According to r2SCAN+rVV10, the reaction MoCp2H2 → MoH(C5H5)2* + H* (opening one of the surface's Si-Si bonds; MoCp2H2 = bis(cyclopentadienyl)dihydridomolybdenum) on Si(100)-(2×1), with one H on each dimer atom (1.18 nm² cell) has a dTS(Mo–Si) of the bond formed in the reaction of 2.72 Å, a dTS(H–Si) of the bond formed in the reaction of 2.42 Å, a Mo–H separation at the saddle point for the bond that breaks of 1.88 Å, a Si-Si distance at the transition state, for a bond that the reaction breaks of 3.55 Å and a lower bound on the magnitude of the imaginary vibrational frequency at the transition state of 107 cm⁻¹. At the HSE06-D3(BJ)//r2SCAN+rVV10 level, the etch step F2(g) → F (on a further Ge and a further Ge) + F (on its neighbour Si), with the surface's Ge-Ge parted (the first reaction of F2 near the Ge-Si back bond of (*Si)2GeF2; once the site has reacted with 1 F2) on Si0.5Ge0.5(100)-(2×1), with one F on each dimer atom (at a site where one Ge atom starts bonded to F at 1.72, F at 1.77, Si at 2.39, Si at 2.40 Å, 1.22 nm² cell) (remark: not checked against measurements; one random arrangement of the alloy) shows a reactant adsorption energy before reaction (negative means binding) of -0.04 eV and an energy of the product relative to the separated reactants of -5.03 eV. According to LAK ΔSCF on r2SCAN geometries, a Ga atom (neighbours O at 1.82, 1.82, 1.85 and 1.90 Å; nearest metal Zn at 3.25 Å; 3.27 Å from the defect) at interstitial H (charge +1; as a hydroxyl; nearest metals Ga at 2.5 Å, Ga at 2.7 Å, In at 2.8 Å, Ga at 3.3 Å and Ga at 3.9 Å) in InGaZnO4 in a low-density amorphous state at 4.75 g/cm³ (remark: not checked against measurements; a learned potential made the glass; includes a lasting rearrangement of the glass; without the cell's charged background, about 0.2 eV higher per unit of positive charge) has a Ga 2p BE shift vs. mean Ga BE of the defect-free film of -0.34 eV. According to r2SCAN+rVV10, an unsupported (101) nanosheet comprising 6 cationic layers of t-HfO2 (P42/nmc) (indexed on a 3.6 × 3.6 × 5.2 Å cell, bare, doped with 2 N for O and 1 O vacancy per 45 Å² cell, dopants in the outermost cation layer) (remark: not checked against measurements; the doped film is only metastable) has a mean number of cations bound to N of 3.5, an average length of the bonds formed by nitrogen of 2.120 Å, an avg. N partial charge (Bader) of -1.68 e, a shortest distance from O vacancy to N of 3.31 Å, a closest N···N contact distance of 2.75 Å and a bond-vector change averaged over bonds far from the dopants of 0.01 Å. At the transition-state theory on rev-vdW-DF2//r2SCAN+rVV10 level, the reaction C (adatom) + Si (top layer) → C (top layer) + Si (adatom) (an adatom's exchange into the top layer) on clean Si0.75Ge0.25(001)-(2×1) surface of a layer commensurate with the silicon lattice (−1.0% in-plane strain) (lateral cell area of 2.36 nm²) (remark: not checked against measurements; one random arrangement of the alloy) shows a log10[k(400 °C)/s⁻¹] of 6.3, a log10[k(600 °C)/s⁻¹] of 7.9, a log10[k(800 °C)/s⁻¹] of 8.8 and a log10[k(1000 °C)/s⁻¹] of 9.5. At the HSE06 on r2SCAN geometries level, ZnO (P63mc) with Sb on 2.08% of the Zn sites (8.8×10²⁰ cm⁻³) (periodic array of neutral dopants, at the undoped r2SCAN lattice, site symmetry 3m, no spin-orbit coupling) (remark: not checked against measurements; another form is close in energy, and other methods may prefer it) shows an electron–dopant coupling strength (RMS matrix element × cell volume, Δk = 0.60 Å⁻¹, 1.05 eV from the CB edge) of 97 eV Å³. According to rev-vdW-DF2, the band of the symmetric C-H stretch of CH2 bonded to C and N (the higher in wavenumber of 2 such; one mode per cell) at the reacting site after the step O-H* + Hf(NEtMe)4 → O-Hf(NEtMe)3* + HNEtMe on α-cristobalite SiO2(101) with 4.9 single silanols per nm² (1.6 nm² cell) (remark: not checked against measurements; the product may have lower forms) has a surface-normal component of the infrared intensity per cell of 20 km/mol. At the ωB97M-V//ωB97X-D3(BJ) level, gaseous W(CO)4(N2) (name: tetracarbonyl(dinitrogen)tungsten) shows a C 2p character of the excess-electron orbital in the relaxed anion of 34 %, a W 5d character of the excess-electron orbital in the relaxed anion of 21 %, an O 2p character of the excess-electron orbital in the relaxed anion of 13 %, a N 2p character of the excess-electron orbital in the relaxed anion of 13 %, a W 6s character of the excess-electron orbital in the relaxed anion of 5 % and an added-electron orbital character not attributable to occupied free-atom shells (geometry-optimized anion) of 9 %. According to DFT (LDA), rutile-type TiO2 (pseudomorphic (101) layer on RuO2, P21/c symmetry) (remark: not checked against measurements) has a strain-induced energy change ΔE from the zero-stress state of 15.2 meV per formula unit, a ½(σ11 + σ22) in the film plane (positive when tensile) of -5.3 GPa, an εin-plane imposed through the basal lattice constant (tensile strain positive) of -2.67 % and a strain applied to the film plane via the c lattice parameter (tension positive) of 5.42 %. At the RPBE//rev-vdW-DF2 level, an adlayer of atomic Pt on Si-terminated PtSi(011) (axes b < a < c) (1.58 nm² cell) (remark: not checked against measurements) shows an integral formation energy per adsorbate at 0.6 nm⁻², Pt(s) reference of 0.42 eV. According to TASK, V_O defect in the interface region of Al2O3 on Al0.25Ga0.75N(0001) (a-Al2O3/Al0.25Ga0.75N(000-1) N-face, interface 2, 1.7 Å into the a-Al2O3, site bonded to 3 Al) (remark: one site in one model; the defect moves or rebonds away from this site; a lower structure may be missing; the same calculation in HSE06 missed its lab check) has a thermodynamic charge transition level ε(+2/0) referenced to the Al0.25Ga0.75N valence band maximum of 2.09 eV. At the r2SCAN with HSE06 band edges level, Ge_Zr in ZrO2 (zirconium dioxide) in Pca21, No. 29 (remark: the host's gap may be too narrow; the carriers probably lie mostly on the host's atoms) shows a trap level Et − Ev (-2/0) of 3.81 eV and a trap depth Ec − Et (-2/0) of 1.69 eV.